Computed values

| compound | symmetry | system | theory | remark | result |
|---|---|---|---|---|---|
| CaP2S6 | C2/c | - | r2SCAN meta-GGA | - | rms vibrational amplitude of S in the a direction at 298 K 0.133 Å; rms displacement of S along the b axis at 298 K 0.157 Å; 298 K rms displacement ⟨u_c²⟩^(1/2) of sulfur atoms 0.140 Å |
| Ba2HfP2N6 | R-3m, rhombohedral | - | r2SCAN meta-GGA | - | high-frequency relative permittivity 5.51; lattice contribution to the permittivity ε_latt 13.3; refractive index 2.35; linear birefringence 0.358; reflectivity below the band gap 0.162; electronic part of the polarisability (αel) 23.7 Å³ per formula unit |
| InPSe2S2 | C2, monoclinic | - | r2SCAN and r2SCAN+rVV10 | signs depend on the cell's orientation | lattice contribution to the linear electro-optic coefficient r61 -2.37 pm/V; lattice contribution to the linear electro-optic coefficient r12 -0.86 pm/V; lattice contribution to the linear electro-optic coefficient r32 1.13 pm/V; lattice contribution to the linear electro-optic coefficient r41 1.07 pm/V; lattice contribution to the linear electro-optic coefficient r52 0.81 pm/V; lattice contribution to the linear electro-optic coefficient r63 0.69 pm/V |
| Ga2GeS | I-42d | - | r2SCAN with spin–orbit coupling | The undoped crystal's own electrons and holes change the coefficient by 10 μV/K or more up to 10¹⁸ per cm³ at 900 K, and the second set's often at heavier doping and lower temperature too. Those values hang on the gap, and on giving electrons and holes the same relaxation time. r2SCAN usually makes a gap too narrow. HSE06 gives these bands a gap of 1.54 eV | carrier concentration n = p in the undoped material at 900 K 2.9e+16 cm⁻³ |
| Sr2PO3N | Pnma | - | r2SCAN meta-GGA | - | atomic volume 13.9 Å^3/atom |
| MgHgSi2P4 | I-4 | - | r2SCAN meta-GGA | - | one-dimensional root-mean-square displacement of mercury at 0 K 4.0 pm; one-dimensional root-mean-square displacement of mercury at room temperature 12.0 pm |
| MnSc2SnO6 | R3 | at 300 K | r2SCAN+U | - | lattice thermal conductivity 9.2 W m⁻¹ K⁻¹; monoisotopic lattice thermal conductivity 9.3 W m⁻¹ K⁻¹; polycrystalline lattice thermal conductivity (100 nm grain size) 5.1 W m⁻¹ K⁻¹; phonon thermal diffusivity Dph 3.4 mm²/s; ρc_v 2.71 MJ/(m³ K); heat-capacity-weighted mean anharmonic linewidth relative to frequency (%) 1.7 |
| Cd(H2PO3)2·H2O | P-1, triclinic | - | r2SCAN+rVV10 and r2SCAN | - | dimensionless Fröhlich coupling strength for electrons 4.63; electron-polaron binding energy Eb 280 meV; effective mass of the electron polaron 5.3 m_0; Fröhlich electron-phonon coupling parameter for holes 7.16; averaged LO-phonon energy ELO 57 meV |
| BeTe | R-3m, rhombohedral | - | r2SCAN+rVV10 | - | average frequency weighted by the Be partial VDOS 404 cm⁻¹; average frequency weighted by the Te partial VDOS 109 cm⁻¹ |
| double perovskite NaLa2TaO6 | - | - | r2SCAN meta-GGA | - | shortest Ta–O distance 1.98 Å; shortest Na–O distance 2.33 Å; shortest La–O distance 2.37 Å |
| TlSbO2 | C2/c, monoclinic | - | r2SCAN+rVV10 | - | lattice vibrational free energy at 50 K 45 meV/atom; lattice vibrational free energy at 100 K 39 meV/atom; lattice vibrational free energy at 200 K 19 meV/atom; lattice vibrational free energy at 298 K -10 meV/atom; lattice vibrational free energy at 600 K -140 meV/atom; lattice vibrational free energy at 1000 K -369 meV/atom |
| In2AlSb3 | I-4m2, tetragonal | - | r2SCAN+rVV10 | without LO-TO splitting | highest-frequency Γ mode without LO–TO splitting 312 cm⁻¹ |
| LaY3S6 | P21/m, monoclinic | holes | r2SCAN with spin–orbit coupling | - | Seebeck coefficient at 600 K and a carrier concentration of 1e+18 cm⁻³ 554 μV K⁻¹; Seebeck coefficient at 600 K and a carrier concentration of 1e+19 cm⁻³ 357 μV K⁻¹; Seebeck coefficient at 600 K and a carrier concentration of 1e+20 cm⁻³ 168 μV K⁻¹; Seebeck coefficient at 600 K and a carrier concentration of 1e+21 cm⁻³ 23 μV K⁻¹ |
| MnFe7 | Im-3m | - | GGA-PBEsol | - | intrinsic resistivity at 300 K 13.0 micro-ohm cm |
| Ca2TaWO6 | R3, rhombohedral | at T = 300 K | r2SCAN+U | - | lattice thermal conductivity 3.3 W m⁻¹ K⁻¹; monoisotopic lattice thermal conductivity 3.3 W m⁻¹ K⁻¹; polycrystalline lattice thermal conductivity (100 nm grain size) 2.6 W m⁻¹ K⁻¹; phonon thermal diffusivity Dph 1.2 mm²/s; ρc_v 2.64 MJ/(m³ K); heat-capacity-weighted mean anharmonic linewidth relative to frequency (%) 4.2 |
| Be2TeSe | I-42d | - | r2SCAN meta-GGA | without LO-TO splitting | highest-frequency Γ mode without LO–TO splitting 569 cm⁻¹ |
| BaBS3 | P1, triclinic | - | r2SCAN and r2SCAN+rVV10 | signs depend on the cell's orientation | electro-optical coefficient r41 0.54 pm/V; electro-optical coefficient r21 0.33 pm/V; electro-optical coefficient r53 0.29 pm/V; electro-optical coefficient r33 -0.20 pm/V; electro-optical coefficient r31 -0.16 pm/V; electro-optical coefficient r11 -0.03 pm/V |
| ZnTiF6·6H2O | R-3, rhombohedral | - | r2SCAN+rVV10 | without LO-TO splitting | highest-frequency Γ mode without LO–TO splitting 3651 cm⁻¹ |
| BaAuSF | Cmme, orthorhombic | - | r2SCAN meta-GGA | without LO-TO splitting | highest-frequency Γ mode without LO–TO splitting 326 cm⁻¹ |
| IrTe6Br3 | R-3c, rhombohedral | at T = 300 K | r2SCAN+rVV10 | - | phonon frequency at which cumulative κ_lat reaches 50% of the total 31 cm⁻¹; phonon frequency at which cumulative κ_lat reaches 90% of the total 98 cm⁻¹ |
| CsGdCdSe3 | Cmcm, orthorhombic | at T = 300 K | r2SCAN+rVV10 | - | median speed of heat-carrying phonons along the highest-κ direction 1.2 km/s; median phonon scattering time for heat-carrying modes in the direction of best heat conduction 9.4 ps |
| Sm3MnGaS7 | P63, hexagonal | at T = 600 K | r2SCAN meta-GGA | - | frequency at 50% cumulative lattice thermal conductivity for 100 nm grains 38 cm⁻¹; frequency at 90% cumulative lattice thermal conductivity for 100 nm grains 94 cm⁻¹ |
| K2SrV4O12 | P4/nbm, tetragonal | at T = 300 K | r2SCAN meta-GGA | - | phonon frequency at which cumulative κ_lat reaches 50% of the total 57 cm⁻¹; phonon frequency at which cumulative κ_lat reaches 90% of the total 313 cm⁻¹ |
| AgCuHgSiS4 | I-4, tetragonal | - | r2SCAN meta-GGA | signs depend on the cell's orientation | piezoelectric charge constant (d14) 20.6 pC/N; piezoelectric charge constant (d15) -5.5 pC/N; piezoelectric charge constant (d31) -1.6 pC/N; piezoelectric charge constant (d36) 0.9 pC/N |
| CuRhSnS4 | Imma, orthorhombic | electrons | HSE06 with spin–orbit coupling | - | Seebeck coefficient at room temperature and a carrier concentration of 1e+18 cm⁻³ -384 μV K⁻¹; Seebeck coefficient at room temperature and a carrier concentration of 1e+19 cm⁻³ -199 μV K⁻¹; Seebeck coefficient at room temperature and a carrier concentration of 1e+20 cm⁻³ -108 μV K⁻¹; Seebeck coefficient at room temperature and a carrier concentration of 1e+21 cm⁻³ -54 μV K⁻¹ |
| Sc4AsTe3 | Cmmm, orthorhombic | - | r2SCAN meta-GGA | - | rms vibrational amplitude of Te in the a direction at 298 K 0.090 Å; rms displacement of Te along the b axis at 298 K 0.090 Å; 298 K rms displacement ⟨u_c²⟩^(1/2) of tellurium atoms 0.090 Å |
| Fe3GaGe2 | P6/mmm | - | r2SCAN meta-GGA | - | ZPE-induced relative change in equilibrium volume 0.55 % of volume; equilibrium volume at room temperature 14.71 Å^3/atom; ρ(300 K) 7.20 g/cc; bulk modulus K0 in the static approximation 126 GPa; bulk modulus B at 0 K 123 GPa; bulk modulus B at room temperature 120 GPa |
| Ba(O2)2 | C2/c, monoclinic | - | r2SCAN meta-GGA | has imaginary modes | phonon ω_min (imaginary modes negative) -58 cm⁻¹ |
| Na4CoAuO5 | Cmcm | - | r2SCAN+U | has imaginary modes; without LO-TO splitting | highest-frequency Γ mode without LO–TO splitting 727 cm⁻¹ |
| ordered Hg0.5Zn0.5Se | Pmn21, orthorhombic | - | r2SCAN+rVV10 | without LO-TO splitting | highest-frequency Γ mode without LO–TO splitting 220 cm⁻¹ |
| MgHgSeS | R3m | holes | r2SCAN with spin–orbit coupling | The undoped crystal's own electrons and holes change the coefficient by 10 μV/K or more up to 10¹⁸ per cm³ at 900 K, and the second set's often at heavier doping and lower temperature too. Those values hang on the gap, and on giving electrons and holes the same relaxation time. r2SCAN usually makes a gap too narrow. HSE06 gives these bands a gap of 1.12 eV | largest ratio of power factor to scattering time at room temperature with a thermopower of at least 100 μV/K in magnitude 5.7 ×10¹⁰ W/(m K² s) |
| Cu2HgSiS4 | I-42m, tetragonal | - | r2SCAN with spin–orbit coupling | The undoped crystal's own electrons and holes change the coefficient by 10 μV/K or more up to 10¹⁸ per cm³ at 600 K and up to 10¹⁹ at 900 K, and the second set's often at heavier doping and lower temperature too. Those values, of which some even have their sign reversed, hang on the gap, and on giving electrons and holes the same relaxation time. r2SCAN usually makes a gap too narrow. HSE06 gives these bands a gap of 1.56 eV | carrier concentration n = p in the undoped material at 600 K 7.2e+16 cm⁻³; carrier concentration n = p in the undoped material at 900 K 1.5e+18 cm⁻³ |